Calculated properties

[B2GP-PLYP-D3(BJ)//ωB97X-D3(BJ)] the gas-phase dissociative electron attachment e⁻ + IrMeF → IrF⁻ + CH3 (remark: not checked against measurements; a ground state's spin is unsure): thermochemical threshold energy at 0 K = 1.11 eV
[ωB97M-V//ωB97X-D3(BJ)] the gas-phase ion-pair formation e⁻ + MoH(CO)3 → MoH(CO)2⁻ + CO⁺ + e⁻ (remark: not checked against measurements; unsure, as CCSD(T) disagrees; a ground state's spin is unsure): thermochemical threshold energy at 0 K = 14.06 eV
[a collision-limit estimate on CCSD(T)//PBE0-D3(BJ)] the gas-phase reaction Ge(CF3)4 → Ge(CF3)3 + CF3 (remark: not checked against measurements): log10 of an upper bound on the high-pressure rate constant in s⁻¹ (200 °C) = -13.7, log10 of an upper bound on the high-pressure rate constant in s⁻¹ (300 °C) = -7.7, log10 of an upper bound on the high-pressure rate constant in s⁻¹ (400 °C) = -3.5
[r²SCAN] amorphous In-Ga-Zn oxide (In:Ga:Zn = 4:1:1), O atom (bonded to 2 In and 1 Ga; 2.77 Å from the defect) at an O vacancy (charge +2; the missing O was bonded to 3 In and 1 Zn; nearest metals Zn at 2.1 Å, In at 2.4 Å, In at 2.7 Å, In at 2.8 Å and Ga at 3.2 Å) (remark: such values missed their lab check; a learned potential made the glass; includes a lasting rearrangement of the glass; the sign means little, as η is near 1): quadrupole coupling C_Q of ¹⁷O = 3.77 MHz, field-gradient asymmetry η = 0.92
[one-shot HSE06 on r2SCAN+rVV10 orbitals and geometries] a free-standing (-111) film of 5 cation layers cut from monoclinic (P21/c) Hf0.5Zr0.5O2, Hf and Zr in alternate planes, with 6 H2O taken up on each face per 44 Å² cell (remark: not checked against measurements): energy relative to the bulk monoclinic (P21/c) phase and free H2O at 0 K = -186.5 meV per cation
[r2SCAN+rVV10] AlN (wurtzite), Y content 4.17% of cation sites, stress-free, single Al46Y2N48 special quasirandom structure, collective polarization reversal through the hexagonal-BN-like intermediate (remark: not checked against measurements): switching barrier = 224.9 meV per formula unit, energy of the reversed state relative to the start, with the dopants left in place = 0.0 meV per formula unit
[r2SCAN+rVV10] (0001)-cut slab of B4 (wurtzite, P63mc) AlN with 6 cationic layers and vacuum on both sides, (2×2) cell, Cl⁻(ads) on the + face, H⁺(ads) on the − face, 2 of each per 33 Å² (remark: not checked against measurements; rough; far above the gap, so probably not the lowest triplet): energy of a triplet state above the singlet = 4.3 eV
[r²SCAN] Ti on W sites at the (211) twin boundary in C11b WSi2, substitutional at the most compressed W site, one solute per 0.85 nm² (remark: not checked against measurements): segregation energy from a substitutional site in bulk WSi2 (negative if bound) = -0.08 eV
[RPBE//rev-vdW-DF2] CH3C(C)CO adsorbed on Ru(0001) (remark: the same calculation in rev-vdW-DF2 missed its lab check): formation energy (against CH4(g), H2O(g) and H2(g)) = 5.07 eV
[harmonic transition-state theory on optB88-vdW//rev-vdW-DF2] elementary step CH2* → CH* + H* on the Si-terminated (111) surface of CoSi2 at a preadsorbed Si coverage of 16.1 nm⁻², lateral cell area: 1.12 nm² (remark: the same calculation in rev-vdW-DF2 missed its lab check on clean surfaces' barriers): log10 of the forward rate constant in s⁻¹ (200 °C) = -3.6, log10 of the forward rate constant in s⁻¹ (300 °C) = -0.6, log10 of the forward rate constant in s⁻¹ (400 °C) = 1.4, log10 of the backward rate constant in s⁻¹ (300 °C, per site at unit coverages) = 4.2
[rev-vdW-DF2] Ta(C2H4)Br4 adsorbed on the Al-terminated Al3Ta(110) surface: C-C bond length within the adsorbate = 1.48 Å
[r²SCAN] c-BN, tungsten at an interstitial site (W_i), in the lowest-energy configuration along its migration path (remark: a rival form or path lies close; not checked against measurements): relaxation volume (charge +2, Fermi level at the valence band top) = 25.8 Å³, relaxation volume (charge +2, Fermi level at the conduction band bottom) = 26.9 Å³